formula & space group & method & formation energy [eV/atom] \\
\hline
LaTe3 & P21/m & vdW-DF-cx & -0.9 \\